At the HSE06 level, N on O's site with added F near the interface of amorphous SiO2 on amorphous InGaZnO4 (model 2) (1.5 Å into the amorphous InGaZnO4 from interface 1) (remark: one site in one model; the defect moves or rebonds away from this site; its depth differs with its charge) shows a largest atomic Hirshfeld spin population, on N, charge state +3 of 0.56 Bohr magnetons.